{"formula": "ZrSi2C3", "sg": "No. 186", "xc": "HSE03", "calculated minimum vertical band gap [eV]": 1.158}
{"formula": "ordered Si0.5Sn0.5", "sg": "No. 15", "xc": "PBE", "calculated minimum vertical band gap [eV]": 0.433}
{"formula": "ordered MgSe0.75Te0.25", "sg": "No. 8", "xc": "HSEsol", "calculated minimum vertical band gap [eV]": 2.836}
{"formula": "In2GeSiO7", "sg": "No. 8", "case": "under biaxial strain of +2.4% in the (001) plane", "xc": "PBE+D3", "calculated minimum vertical band gap [eV]": 2.186}